DFT results

Q: What does PBEsol give for a lithium dopant on a manganese site in Heusler MnCo$_{2}$Ge (1 in 8)?
A: The a-axis lattice constant is 5.636 Å, the average of the 8 shortest interatomic distances from the doping site is 2.469 Å and the relative change in volume per atom is -0.923 %.

Task: estimate the r2SCAN result for a silicon dopant on a selenium site in zinc selenide (1 in 16).
Answer: a-axis lattice constant 5.667 Å, average of the 4 shortest interatomic distances from the doping site 2.415 Å and relative change in volume per atom 0.084 %

Task: estimate the HSE06 result for a rhodium dopant on a beryllium site in wurtzite beryllium oxide in P6$_{3}$mc (1 in 18).
Answer: a-axis lattice constant 2.739 Å, lattice parameter c 4.446 Å, average of the 4 shortest interatomic distances from the doping site 2.018 Å and relative change in volume per atom 5.791 %

Task: estimate the r2SCAN result for NiAgCu$_{2}$ in I4/mmm.
Answer: a-axis lattice constant 3.754 Å and lattice parameter c 7.144 Å

Q: What does PBEsol give for In2AlSb3 in P1?
A: The a-axis lattice constant is 4.312 Å, the cell parameter along the b axis is 4.315 Å and the lattice parameter c is 8.487 Å.

Q: What does r2SCAN give for a zirconium dopant on a lanthanum site in Mg$_{6}$La$_{2}$Si$_{3}$ in P31m (1 in 12)?
A: The a-axis lattice constant is 8.187 Å, the lattice parameter c is 4.326 Å, the average of the 15 shortest interatomic distances from the doping site is 3.399 Å and the relative change in volume per atom is -1.266 %.

Task: estimate the r2SCAN result for Mg$_{2}$Hg$_{3}$Zn$_{2}$Te$_{7}$ in P1.
Answer: a-axis lattice constant 9.063 Å, cell parameter along the b axis 10.11 Å and lattice parameter c 11.99 Å

Task: estimate the r2SCAN result for AgSnAsTe$_{3}$ in P2$_{1}$/m.
Answer: a-axis lattice constant 8.851 Å, cell parameter along the b axis 4.168 Å, lattice parameter c 9.800 Å and angle β between the conventional lattice vectors a and c 101.1 deg

Q: What does r²SCAN+D3(BJ) give for an arsenic dopant on a selenium site in Ge$_{2}$S$_{3}$Se in Cm (1 in 6)?
A: The a-axis lattice constant is 10.70 Å, the cell parameter along the b axis is 5.927 Å, the lattice parameter c is 6.012 Å, the average of the 2 shortest interatomic distances from the doping site is 2.423 Å and the relative change in volume per atom is -0.288 %.

Q: What does r2SCAN give for an arsenic dopant on an aluminum site (site 3 of 3) in WAl$_{5}$ in P6$_{3}$22 (2.5% As)?
A: The a-axis lattice constant is 4.876 Å, the lattice parameter c is 8.820 Å, the average of the 12 shortest interatomic distances from the doping site is 2.806 Å and the relative change in volume per atom is 0.177 %.

Task: estimate the HSE06 result for an indium dopant on a gallium site in Ga$_{2}$S$_{2}$Te in I4$_{1}$md (1 in 12).
Answer: a-axis lattice constant 7.203 Å, lattice parameter c 10.36 Å, average of the 4 shortest interatomic distances from the doping site 2.562 Å and relative change in volume per atom 1.871 %

Q: What does r2SCAN give for Zn substituting for In in Pd2InO4 in C2/c (1 in 4)?
A: The a-axis lattice constant is 7.893 Å, the cell parameter along the b axis is 10.11 Å, the lattice parameter c is 5.581 Å, the average of the 8 shortest interatomic distances from the doping site is 2.308 Å and the relative change in volume per atom is -0.714 %.